Simulation summary

At the MVS level, Ga4SbPBi2 (I-4) shows a calculated electronic band gap of 0.92 eV.